Relaxed structures from a DFT study of these cases:
- an O vacancy with 2 N in place of 2 O beside it near the interface of orthorhombic HfO2(100) on amorphous SiO2
- an O vacancy near the interface of orthorhombic HfO2(100) on amorphous SiO2

They can include metastable forms and reference structures, such as a clean host or a free molecule. Learned potentials proposed many of the starting structures, and made any amorphous part.

A periodic cell (Hf50N2O171Si37, charge +2, net moment 2 μB), relaxed in r2SCAN:
260
Lattice="11.2608 0 0 0.0512 11.2991 0 0 0 25.829" pbc="T T T"
O 11.144 10.228 0.04
O 6.696 1.063 0.137
O 2.842 6.008 0.151
O 4.919 7.648 0.207
O 9.261 1.882 0.3
O 0.316 6.744 0.309
O 7.224 8.837 0.267
O 4.84 4.119 0.428
O 2.436 10.908 0.392
Hf 2.409 1.831 0.927
Hf 9.065 4.09 0.929
Hf 1.071 4.932 0.913
Hf 3.531 9.269 1.04
Hf 4.603 5.87 1.246
Hf 11.237 8.562 1.161
Hf 6.797 10.678 1.244
Hf 5.88 2.769 1.34
Hf 10.423 0.6 1.433
Hf 8.186 7.367 1.379
O 4.22 1.578 1.793
O 10.857 3.671 1.843
O 8.751 10.689 1.756
O 6.54 6.164 1.858
O 1.837 8.409 1.879
O 7.674 3.304 2.41
O 2.022 3.387 2.424
O 5.31 10.056 2.399
O 0.944 1.083 2.478
O 9.883 7.89 2.534
O 8.854 5.572 2.564
O 4.146 7.882 2.627
O 6.474 1.002 2.721
O 3.243 5.564 2.658
O 10.997 10.176 2.681
O 0.724 6.095 2.945
O 7.474 8.61 2.994
O 9.771 1.598 3.136
O 5.299 3.942 3.052
O 3.008 10.666 3.068
Hf 4.591 0.505 3.589
Hf 0.268 2.826 3.595
Hf 7.024 5.079 3.608
Hf 2.408 7.293 3.575
Hf 9.231 9.648 3.687
Hf 5.62 8.56 3.932
Hf 7.925 1.79 4
Hf 3.419 4.044 3.983
Hf 10.262 6.269 3.981
Hf 1.25 10.832 3.984
O 3.471 1.942 4.489
O 10.29 4.2 4.516
O 5.794 6.487 4.463
O 1.239 8.733 4.499
O 8.062 11.035 4.534
O 7.28 3.54 5.044
O 9.532 8.064 5.028
O 5.037 10.313 5.027
O 0.497 1.289 5.085
O 2.735 5.8 5.101
O 1.658 3.537 5.191
O 8.419 5.798 5.183
O 3.92 8.053 5.231
O 6.142 1.28 5.297
O 10.664 10.331 5.278
O 4.65 4.237 5.718
O 0.146 6.487 5.731
O 6.908 8.784 5.683
O 9.115 1.987 5.797
O 2.415 11.03 5.771
Hf 9.072 4.061 6.236
Hf 4.563 6.322 6.214
Hf 0.082 8.584 6.238
Hf 6.827 10.838 6.25
Hf 2.289 1.795 6.26
Hf 8.084 7.394 6.536
Hf 10.329 0.603 6.629
Hf 5.841 2.858 6.603
Hf 1.371 5.109 6.608
Hf 3.627 9.632 6.589
O 6.389 6.21 7.095
O 1.921 8.456 7.106
O 4.11 1.724 7.199
O 10.891 3.94 7.175
O 8.643 10.755 7.179
O 9.857 7.923 7.604
O 0.843 1.128 7.731
O 7.615 3.428 7.687
O 3.168 5.625 7.663
O 5.385 10.196 7.652
O 2.009 3.366 7.837
O 8.748 5.653 7.793
O 4.279 7.939 7.839
O 6.505 1.133 7.925
O 11.022 10.161 7.863
O 7.494 8.502 8.33
O 5.283 3.925 8.401
O 0.783 6.219 8.356
O 3.045 10.735 8.416
O 9.739 1.706 8.493
Hf 2.529 7.397 8.819
Hf 9.204 9.645 8.839
Hf 4.721 0.607 8.909
Hf 0.18 2.866 8.883
Hf 6.915 5.238 8.865
Hf 10.161 6.345 9.105
Hf 3.467 4.038 9.218
Hf 1.218 10.826 9.245
Hf 7.837 1.994 9.26
Hf 5.673 8.66 9.272
O 1.278 8.742 9.641
O 5.633 6.566 9.692
O 10.282 4.319 9.805
O 3.535 1.933 9.973
O 8.31 11.248 9.957
O 2.742 5.795 10.196
O 9.594 8.064 10.163
O 5.141 10.423 10.262
O 0.471 1.286 10.444
O 1.638 3.499 10.375
O 7.232 3.759 10.355
O 8.368 5.976 10.367
O 10.702 10.256 10.424
O 6.169 1.446 10.551
O 3.863 8.166 10.58
O 7.018 8.942 10.91
O 8.974 2.28 11.126
O 4.579 4.279 11.051
O 11.279 6.46 11.054
O 2.253 10.882 11.148
Hf 0.168 8.466 11.32
Hf 9.784 0.514 11.366
Hf 2.281 1.651 11.512
Hf 8.993 4.327 11.473
Hf 4.424 6.378 11.458
Hf 1.311 5.04 11.591
Hf 6.693 10.927 11.632
Hf 8.213 7.588 11.81
Hf 5.955 3.05 12.041
O 6.369 6.365 12.128
Hf 3.352 9.55 12.334
O 10.815 3.941 12.396
O 1.754 8.384 12.372
O 8.475 11.014 12.538
O 9.863 8.608 12.74
O 2.703 5.951 12.76
O 3.535 0.906 12.925
O 8.84 5.892 12.981
O 6.152 1.247 13.054
N 1.928 3.245 13.068
O 7.53 3.863 13.148
O 5.247 10.324 13.088
O 4.578 7.638 13.223
N 10.656 11.046 13.285
O 4.656 3.354 13.521
O 7.279 8.266 13.502
Si 6.102 7.201 13.567
Si 4.874 0.503 13.775
Si 0.42 3.688 13.754
Si 7.875 5.179 14.129
Si 10.148 9.527 14.069
Si 3.227 3.423 14.237
O 0.693 5.282 14.175
O 2.791 9.804 14.245
Si 2.205 5.975 14.355
O 6.535 6.003 14.607
O 10.999 2.585 14.659
O 0.248 8.946 14.672
O 3.118 4.853 15.035
O 2.214 7.344 15.149
Si 1.806 8.923 15.155
O 9.011 9.616 15.184
O 4.849 0.701 15.386
O 2.913 2.323 15.395
O 8.771 4.97 15.448
O 0.348 0.281 15.913
Si 11.024 1.777 16.071
Si 4.133 1.844 16.345
O 9.499 7.356 16.411
O 9.472 1.621 16.473
O 5.06 3.176 16.533
Si 9.409 5.773 16.731
Si 9.118 8.921 16.665
O 1.708 9.474 16.688
O 0.584 2.672 17.136
O 10.817 5.042 17.054
Si 0.513 10.477 17.133
O 7.499 3.1 17.301
O 10.36 9.69 17.378
O 7.705 9.075 17.456
O 3.679 1.39 17.838
Si 8.695 2.158 17.785
Si 6.037 3.582 17.759
Si 11.103 3.785 18.06
O 8.61 5.577 18.097
O 6.084 5.149 18.189
O 0.766 0.05 18.46
O 8.108 0.893 18.58
O 9.764 3.048 18.63
Si 7.022 8.868 18.939
O 5.582 2.701 19.033
Si 7.335 5.789 19.042
O 5.407 8.986 19.173
Si 4.256 1.822 19.319
O 0.749 4.241 19.287
O 7.316 7.353 19.377
O 1.247 6.836 19.634
Si 8.409 0.08 19.942
O 7.715 9.952 19.915
Si 0.313 10.909 19.941
O 0.559 9.329 19.952
O 4.689 0.499 20.114
O 10.024 11.18 20.121
Si 1.178 5.374 20.332
O 3.303 2.649 20.358
O 7.507 5.01 20.441
O 3.042 8.662 20.404
Si 1.504 8.177 20.512
Si 4.642 8.727 20.6
O 2.649 5.091 20.905
O 1.018 0.412 21.101
O 7.944 0.984 21.169
O 5.101 4.346 21.174
O 5.161 7.377 21.33
Si 3.589 3.893 21.395
O 0.181 5.446 21.615
Si 4.681 0.139 21.698
Si 6.59 4.599 21.708
O 5.031 9.863 21.692
O 0.981 7.904 22.028
O 7.196 3.255 22.338
O 3.268 0.422 22.372
Si 7.225 1.655 22.41
Si 1.695 0.644 22.531
O 5.75 1.018 22.532
O 6.492 5.754 22.843
Si 0.412 6.569 22.768
Si 5.449 6.992 22.875
O 3.396 3.656 22.998
O 1.4 2.122 23.128
O 4.07 6.665 23.644
O 10.317 6.705 23.634
O 1.223 10.874 23.649
O 6.158 8.206 23.714
O 8.094 1.349 23.755
O 1.582 6.198 23.812
Si 2.528 2.834 24.09
Si 2.786 6.935 24.617
O 3.326 1.731 24.949
O 2.617 8.464 25.132
Si 7.901 1.893 25.236
Si 10.123 6.407 25.224
Si 5.858 8.676 25.206
Si 1.134 11.062 25.23
O 1.876 3.564 25.455
O 10.622 4.752 25.488
O 7.408 3.395 25.6
O 5.183 10.098 25.604
O 0.585 1.23 25.77
O 8.583 5.865 25.793
O 9.628 7.961 25.812

A periodic cell (Hf50N2O171Si37, charge -1, net moment 1 μB), relaxed in r2SCAN:
260
Lattice="11.2608 0 0 0.0512 11.2991 0 0 0 25.829" pbc="T T T"
O 9.649 7.989 -0.001
O 11.162 10.238 0.033
O 6.703 1.091 0.141
O 2.875 6.022 0.178
O 4.937 7.646 0.222
O 9.271 1.926 0.311
O 0.344 6.779 0.325
O 7.239 8.858 0.26
O 4.853 4.155 0.422
O 2.45 10.928 0.394
Hf 2.403 1.862 0.953
Hf 9.072 4.136 0.967
Hf 1.091 4.971 0.968
Hf 3.548 9.301 1.09
Hf 11.252 8.593 1.192
Hf 4.62 5.882 1.307
Hf 6.806 10.703 1.259
Hf 10.426 0.632 1.449
Hf 5.876 2.809 1.364
Hf 8.198 7.399 1.404
O 8.759 10.723 1.741
O 4.221 1.611 1.783
O 10.864 3.7 1.851
O 6.562 6.196 1.868
O 1.855 8.431 1.885
O 7.673 3.336 2.426
O 2.018 3.415 2.424
O 5.312 10.07 2.393
O 0.953 1.112 2.465
O 8.863 5.607 2.573
O 4.153 7.895 2.644
O 9.891 7.921 2.554
O 6.464 1.033 2.715
O 3.212 5.586 2.674
O 11.001 10.209 2.671
O 0.719 6.123 2.948
O 5.29 4.016 3.029
O 7.478 8.65 2.985
O 3.016 10.685 3.035
O 9.77 1.629 3.128
Hf 4.596 0.533 3.611
Hf 0.265 2.862 3.626
Hf 2.42 7.321 3.624
Hf 7.037 5.119 3.652
Hf 9.244 9.681 3.718
Hf 7.918 1.827 4.026
Hf 3.417 4.08 4.029
Hf 10.268 6.299 4.025
Hf 5.635 8.579 3.969
Hf 1.261 10.859 3.993
O 3.47 1.979 4.458
O 10.29 4.233 4.518
O 5.794 6.514 4.468
O 1.237 8.767 4.495
O 8.049 11.067 4.508
O 9.526 8.099 5.048
O 5.036 10.336 5.016
O 0.501 1.315 5.053
O 7.265 3.579 5.055
O 2.728 5.831 5.123
O 1.662 3.564 5.201
O 8.431 5.827 5.198
O 3.92 8.071 5.237
O 10.668 10.368 5.243
O 6.138 1.316 5.284
O 4.644 4.269 5.718
O 0.157 6.524 5.731
O 6.912 8.804 5.681
O 2.434 11.063 5.733
O 9.11 2.029 5.771
Hf 2.287 1.826 6.286
Hf 9.064 4.098 6.3
Hf 4.547 6.351 6.279
Hf 0.067 8.63 6.272
Hf 6.819 10.878 6.27
Hf 10.324 0.65 6.63
Hf 8.088 7.419 6.599
Hf 3.623 9.659 6.618
Hf 5.837 2.891 6.657
Hf 1.353 5.141 6.665
O 6.395 6.217 7.092
O 1.91 8.508 7.113
O 8.646 10.782 7.126
O 4.11 1.737 7.167
O 10.896 3.955 7.163
O 9.869 7.949 7.637
O 5.392 10.216 7.636
O 0.841 1.163 7.663
O 7.615 3.441 7.705
O 3.146 5.661 7.691
O 8.756 5.687 7.821
O 4.256 7.959 7.839
O 11.012 10.195 7.788
O 6.499 1.17 7.903
O 2 3.392 7.869
O 7.491 8.514 8.329
O 9.742 1.722 8.444
O 5.237 3.955 8.397
O 0.761 6.242 8.354
O 3.049 10.785 8.363
Hf 4.739 0.642 8.92
Hf 0.189 2.902 8.944
Hf 6.922 5.228 8.898
Hf 2.486 7.441 8.895
Hf 9.18 9.714 8.858
Hf 10.176 6.431 9.221
Hf 1.206 10.832 9.184
Hf 7.894 1.921 9.339
Hf 3.409 4.095 9.312
Hf 5.67 8.666 9.297
O 1.187 8.771 9.633
O 5.638 6.567 9.668
O 10.232 4.333 9.802
O 8.113 11.188 9.839
O 3.526 1.973 9.953
O 2.708 5.852 10.244
O 9.57 8.177 10.24
O 5.112 10.438 10.224
O 0.562 1.279 10.284
O 10.62 10.394 10.285
O 7.228 3.731 10.367
O 8.361 5.994 10.382
O 6.113 1.472 10.548
O 1.587 3.574 10.462
O 3.869 8.198 10.518
O 4.6 4.303 11.034
O 11.259 6.54 11.043
O 6.944 8.887 10.956
O 2.237 10.825 11.057
O 9.012 2.201 11.155
Hf 4.409 6.417 11.447
Hf 2.264 1.594 11.461
Hf 8.95 4.272 11.464
Hf 0.149 8.741 11.471
Hf 6.707 10.916 11.597
Hf 9.992 0.402 11.695
Hf 1.198 5.178 11.848
Hf 8.243 7.58 11.874
Hf 5.867 3.038 12.059
O 6.345 6.354 12.138
O 1.854 8.272 12.284
Hf 3.34 9.571 12.354
O 10.723 3.904 12.452
O 8.433 10.956 12.469
O 2.969 5.768 12.805
O 3.502 0.722 12.877
O 9.901 8.275 12.893
N 11.101 10.495 12.914
O 6.111 1.236 13.046
O 8.756 5.805 12.972
N 1.824 3.044 13.068
O 5.291 10.272 13.094
O 7.418 3.807 13.185
O 4.583 7.712 13.172
Si 0.189 2.718 13.28
O 4.471 3.247 13.508
Si 6.073 7.206 13.556
O 7.286 8.226 13.572
Si 4.865 0.439 13.744
O 0.752 5.762 13.759
Si 10.406 9.415 14.007
Si 7.778 5.143 14.113
Si 3.041 3.325 14.258
Si 2.238 5.997 14.307
O 2.799 9.765 14.269
O 6.44 5.976 14.601
O 10.86 2.421 14.725
O 0.34 8.697 14.851
O 2.825 4.708 15.092
O 9.243 9.673 15.134
O 2.515 7.297 15.206
Si 1.915 8.813 15.207
O 4.845 0.651 15.366
O 2.838 2.198 15.427
O 8.664 4.95 15.45
O 0.414 0.196 15.991
Si 11 1.645 16.133
Si 4.115 1.784 16.307
O 9.46 7.344 16.375
O 5.024 3.14 16.477
O 9.471 1.428 16.622
Si 9.217 8.942 16.584
Si 9.387 5.762 16.661
O 1.849 9.399 16.748
O 10.792 5.011 16.975
O 0.525 2.609 17.176
O 7.478 3.053 17.224
Si 0.623 10.367 17.163
O 7.787 9.154 17.395
O 10.463 9.589 17.428
Si 6.023 3.577 17.665
O 3.72 1.35 17.834
Si 8.65 2.135 17.812
Si 11.051 3.786 18.016
O 6.096 5.153 18.069
O 8.639 5.56 18.071
O 0.972 11.221 18.506
O 9.703 3.078 18.619
O 7.958 0.984 18.701
Si 7.328 5.794 18.944
Si 7.072 8.901 18.852
O 5.562 2.773 18.992
O 7.29 7.362 19.248
O 5.456 9.053 19.152
Si 4.279 1.842 19.291
O 0.67 4.295 19.256
O 1.24 6.877 19.654
O 7.791 9.916 19.89
Si 8.413 0.079 19.953
Si 0.332 10.916 19.954
O 10.048 11.279 19.959
O 4.77 0.559 20.121
O 0.503 9.338 20.145
O 3.299 2.644 20.332
Si 1.142 5.397 20.312
O 7.454 5.048 20.369
O 3.066 8.702 20.358
Si 1.536 8.196 20.555
Si 4.674 8.773 20.567
O 2.616 5.074 20.862
O 0.962 0.468 21.13
O 5.067 4.364 21.156
O 8 0.847 21.29
O 5.177 7.424 21.316
Si 3.561 3.89 21.375
Si 6.57 4.612 21.644
O 0.183 5.469 21.627
Si 4.693 0.182 21.697
O 5.034 9.903 21.678
O 1.12 7.866 22.089
O 7.206 3.249 22.212
O 3.257 0.465 22.32
Si 7.24 1.659 22.421
Si 1.687 0.681 22.54
O 5.753 1.045 22.56
O 6.491 5.759 22.791
Si 0.469 6.556 22.808
Si 5.454 7.008 22.863
O 3.376 3.664 22.979
O 1.386 2.156 23.139
O 4.077 6.67 23.626
O 10.368 6.737 23.655
O 6.163 8.206 23.722
O 1.251 10.899 23.655
O 8.102 1.436 23.776
O 1.617 6.149 23.856
Si 2.518 2.864 24.109
Si 2.816 6.939 24.645
O 3.316 1.748 24.942
O 2.646 8.472 25.13
Si 5.864 8.68 25.223
Si 1.15 11.08 25.243
Si 7.904 1.942 25.271
Si 10.15 6.438 25.252
O 1.882 3.593 25.472
O 10.639 4.79 25.515
O 7.409 3.441 25.624
O 5.19 10.106 25.602
O 0.59 1.249 25.763
O 8.6 5.9 25.798

A periodic cell (Hf50N2O171Si37, charge +2), relaxed in r2SCAN:
260
Lattice="11.2608 0 0 0.0512 11.2991 0 0 0 25.829" pbc="T T T"
O 11.159 10.197 0.019
O 6.695 1.046 0.16
O 2.846 5.985 0.16
O 4.923 7.628 0.203
O 9.263 1.87 0.318
O 0.319 6.715 0.313
O 7.227 8.805 0.259
O 4.832 4.085 0.442
O 2.443 10.883 0.372
Hf 2.416 1.799 0.913
Hf 9.075 4.069 0.938
Hf 1.075 4.905 0.915
Hf 3.536 9.254 1.052
Hf 4.612 5.85 1.241
Hf 11.25 8.537 1.15
Hf 6.807 10.646 1.241
Hf 10.435 0.567 1.417
Hf 5.879 2.745 1.357
Hf 8.194 7.34 1.377
O 8.762 10.651 1.748
O 4.23 1.533 1.776
O 10.867 3.64 1.837
O 6.549 6.13 1.862
O 1.846 8.376 1.883
O 0.959 1.041 2.443
O 7.689 3.269 2.424
O 2.032 3.351 2.421
O 5.33 10.008 2.396
O 9.901 7.852 2.528
O 8.865 5.541 2.562
O 4.159 7.842 2.625
O 6.482 0.959 2.732
O 3.267 5.523 2.658
O 11.005 10.14 2.671
O 0.743 6.051 2.939
O 7.492 8.574 2.995
O 3.025 10.614 3.025
O 9.783 1.56 3.122
O 5.317 3.894 3.068
Hf 4.601 0.458 3.577
Hf 0.281 2.783 3.582
Hf 7.042 5.041 3.612
Hf 2.423 7.248 3.574
Hf 9.248 9.606 3.68
Hf 5.637 8.51 3.929
Hf 7.94 1.755 3.996
Hf 3.434 3.999 3.979
Hf 10.28 6.228 3.974
Hf 1.27 10.781 3.959
O 3.483 1.897 4.452
O 10.31 4.163 4.507
O 5.812 6.444 4.466
O 1.253 8.686 4.499
O 8.097 10.998 4.544
O 0.517 1.229 5.02
O 9.547 8.021 5.023
O 5.06 10.266 5.014
O 7.294 3.505 5.054
O 2.749 5.75 5.094
O 1.676 3.482 5.196
O 8.441 5.758 5.18
O 3.931 7.999 5.226
O 6.175 1.239 5.307
O 10.684 10.278 5.284
O 4.666 4.187 5.718
O 0.169 6.449 5.725
O 6.931 8.739 5.684
O 2.458 10.981 5.722
O 9.137 1.957 5.776
Hf 2.302 1.735 6.231
Hf 9.089 4.019 6.235
Hf 4.584 6.263 6.216
Hf 0.083 8.531 6.239
Hf 6.851 10.795 6.247
Hf 8.114 7.352 6.539
Hf 10.33 0.562 6.601
Hf 5.87 2.817 6.61
Hf 1.383 5.057 6.598
Hf 3.654 9.584 6.564
O 4.137 1.669 7.147
O 6.422 6.155 7.095
O 1.919 8.468 7.128
O 10.909 3.89 7.151
O 8.638 10.733 7.217
O 0.845 1.066 7.591
O 3.168 5.583 7.647
O 9.874 7.878 7.61
O 5.414 10.141 7.643
O 7.643 3.37 7.709
O 8.779 5.603 7.791
O 4.293 7.882 7.815
O 2.002 3.325 7.875
O 10.979 10.124 7.897
O 6.525 1.1 7.956
O 0.791 6.169 8.342
O 7.528 8.473 8.329
O 5.286 3.895 8.397
O 3.089 10.692 8.368
O 9.748 1.672 8.464
Hf 6.958 5.145 8.849
Hf 2.527 7.334 8.807
Hf 4.717 0.601 8.874
Hf 0.197 2.822 8.865
Hf 9.184 9.658 8.909
Hf 10.188 6.317 9.107
Hf 1.245 10.702 9.144
Hf 3.466 3.964 9.24
Hf 5.701 8.614 9.21
Hf 7.898 1.897 9.319
O 5.708 6.529 9.655
O 1.246 8.65 9.654
O 3.539 1.93 9.834
O 10.306 4.261 9.806
O 0.608 1.155 10.098
O 8.265 11.177 10.073
O 2.739 5.738 10.188
O 9.616 8.05 10.157
O 5.177 10.392 10.271
O 7.273 3.659 10.402
O 8.393 5.907 10.35
O 3.906 8.105 10.494
O 6.131 1.41 10.576
O 1.662 3.431 10.577
O 10.784 10.271 10.573
O 7.053 8.945 10.878
O 4.628 4.245 11.032
O 11.257 6.43 11.077
O 2.423 10.81 11.059
O 9.08 2.169 11.179
Hf 4.494 6.321 11.375
Hf 0.159 8.453 11.391
Hf 2.274 1.477 11.466
Hf 9.018 4.268 11.492
Hf 6.694 10.922 11.512
Hf 10.321 0.692 11.601
Hf 1.305 5.065 11.695
Hf 8.217 7.522 11.746
Hf 5.906 3.036 12.11
O 6.384 6.377 12.124
Hf 3.46 9.433 12.207
O 1.837 8.302 12.294
O 10.806 3.948 12.45
N 0.6 1.459 12.713
O 2.898 5.982 12.688
O 9.78 8.457 12.733
O 3.769 1.335 12.8
O 8.83 5.865 12.965
O 5.188 10.434 13.005
O 9.333 10.967 12.982
O 6.334 1.228 13.102
O 7.494 3.866 13.171
O 4.599 7.703 13.19
O 7.265 8.345 13.42
Si 0.279 2.89 13.481
Si 6.121 7.254 13.54
O 4.656 3.631 13.612
N 1.727 3.917 13.62
Si 4.925 0.61 13.717
Si 9.823 9.676 13.849
O 1.057 5.239 13.977
O 2.788 9.998 14.02
Si 7.868 5.193 14.131
O 0.172 9.606 14.124
Si 2.408 6.256 14.244
Si 3.337 3.812 14.5
O 6.553 6.077 14.595
O 10.71 2.744 14.823
O 1.898 7.609 14.845
Si 1.624 9.236 14.81
O 3.328 5.311 15.17
O 8.945 9.578 15.176
O 4.784 0.816 15.322
O 2.929 2.588 15.472
O 8.735 5.01 15.468
O 0.23 0.404 15.924
Si 10.852 1.852 16.162
Si 4.143 1.946 16.34
O 9.564 7.38 16.38
O 1.547 9.568 16.393
O 5.08 3.276 16.519
Si 9.108 8.918 16.65
O 9.347 1.605 16.669
Si 9.395 5.812 16.735
O 10.781 5.074 17.104
Si 0.45 10.544 17.058
O 0.48 2.676 17.231
O 7.478 3.26 17.363
O 10.32 9.738 17.351
O 7.701 9.024 17.468
O 3.696 1.452 17.815
Si 6.002 3.718 17.782
Si 8.598 2.272 17.928
Si 11.051 3.834 18.128
O 8.562 5.704 18.089
O 6.029 5.284 18.209
O 0.937 11.247 18.428
O 7.887 1.091 18.749
O 9.696 3.158 18.741
O 5.518 2.827 19.03
Si 7.017 8.892 18.959
Si 7.311 5.865 19.067
O 5.396 9.006 19.169
Si 4.241 1.884 19.311
O 0.757 4.278 19.311
O 7.311 7.407 19.495
O 1.242 6.878 19.654
O 9.97 0.005 19.854
O 7.716 10.005 19.892
Si 0.301 10.919 19.888
Si 8.39 0.138 19.951
O 0.45 9.335 20.042
O 4.719 0.563 20.082
Si 1.189 5.413 20.346
O 3.265 2.675 20.354
O 7.485 5.002 20.415
O 3.001 8.743 20.384
Si 1.475 8.218 20.541
Si 4.607 8.76 20.589
O 2.665 5.132 20.91
O 0.945 0.43 21.084
O 5.094 4.323 21.21
O 8.071 0.89 21.316
O 5.088 7.401 21.331
Si 3.569 3.907 21.404
O 0.188 5.463 21.624
Si 4.677 0.18 21.663
Si 6.594 4.591 21.7
O 5.021 9.903 21.664
O 1.016 7.907 22.069
O 3.245 0.462 22.296
O 7.234 3.25 22.307
Si 7.248 1.65 22.434
Si 1.669 0.649 22.498
O 5.752 1.048 22.501
O 6.495 5.772 22.808
Si 0.423 6.57 22.788
Si 5.429 6.993 22.86
O 3.358 3.658 22.999
O 1.368 2.116 23.117
O 10.321 6.698 23.64
O 1.243 10.861 23.62
O 4.072 6.636 23.654
O 6.136 8.209 23.698
O 8.08 1.353 23.795
O 1.583 6.172 23.83
Si 2.502 2.815 24.082
Si 2.789 6.913 24.628
O 3.308 1.701 24.918
O 2.617 8.442 25.139
Si 10.126 6.383 25.227
Si 5.857 8.659 25.201
Si 1.146 11.037 25.204
Si 7.896 1.884 25.272
O 1.872 3.537 25.457
O 10.623 4.728 25.487
O 7.4 3.384 25.628
O 5.19 10.081 25.608
O 0.586 1.202 25.746
O 8.586 5.841 25.792
O 9.632 7.938 25.813
